First-principles data

Compound; System; Functional; Remark; Result
atomic C adsorbed on Al-terminated θ-CuAl2(001) precovered with 10.9 O per nm²; supercell area of 1.46 nm²; r²SCAN+rVV10//rev-vdW-DF2; "the same calculation in rev-vdW-DF2 missed its lab check on clean surfaces; the surface itself rearranges; the layer rearranges into a higher form than its reference, and a lower one may exist; the layer has a lower arrangement that the search missed; may include a further rebuilding of the surface"; "formation energy (against CH4(g) and H2(g)) 1.58 eV; change in adsorption energy from the clean surface (positive if weaker) -0.62 eV"
low-cristobalite SiO₂ (101) facet terminated by single silanols at 4.9/nm²; "N atom (in C8H18MoN2; bonded to C and Mo; accepting an H bond from O; one of 2 alike) of the adsorbed product of the step O-Mo(NtBu)2(NMe2)* + H → O-Mo(NtBu)2* + HNMe2 (earlier: Mo(NtBu)2(NMe2)2 binds at O-H and loses NMe2 as HNMe2), areal coverage of 0.61 per square nanometer"; HSE06 ΔSCF on r²SCAN+rVV10 geometries; "its lab check passed, but had no case like this; the product may have lower forms"; core-level N 1s binding energy (from the vacuum level of the adsorbate-free surface, calibrated to one measured line) 402.93 eV